DFT results

## Nb2WSe2S4 (Cm, no. 8)
GFN1-xTB (tight binding) results
remark: doubtful: it includes the strain energy of another functional's geometry
mixing energy relative to Nb2WSe6 and Nb2WS6 in the C2/m structure: -9.160 meV atom⁻¹